Ba₂CuAg₃O₄ in No. 12 by DFT-PBEsol => bulk modulus 69 GPa
InNiSb in F-43m by DFT (LDA) => bulk modulus 105 GPa
TlCdInI₅Br in No. 1 by MACE-MPA-0 (machine-learned potential) => bulk modulus 12 GPa
InSbSSe₂ in No. 156 by rVV10 => bulk modulus 38 GPa
CuGeAs2 in I-42d by DFT-r2SCAN => bulk modulus 76 GPa
RbKBaSrBr6 in R3 by PET-OMAD-S+D3(BJ) (machine-learned potential) => bulk modulus 19 GPa
Mg₅HgO₆ in No. 123 by DFT-PBEsol => bulk modulus 142 GPa
Pt₄Pd₄ZnAg in No. 12 by PET-MAD-S 1.6 (machine-learned potential) => bulk modulus 179 GPa
Ca₄Mg in No. 87 by DFT-HSE06 => bulk modulus 19 GPa
BaSc2Ag3 in P4/mmm by DFT-HSE06 => bulk modulus 54 GPa
YCuIn₃ in No. 107 by PET-MAD-S 1.6 (machine-learned potential) => bulk modulus 72 GPa
Cs₂ZnF₄ in No. 139 by HSEsol+SOC => bulk modulus 35 GPa
HfPdSi in Pnma by DFT-PBEsol => bulk modulus 186 GPa
MgYPd₂ in No. 225 by DFT-r2SCAN => bulk modulus 96 GPa
CsCl-type YRh by DFT-PBEsol => bulk modulus 121 GPa
HgGaSbTe in R3m by PET-MAD-S 1.6 (machine-learned potential) => bulk modulus 43 GPa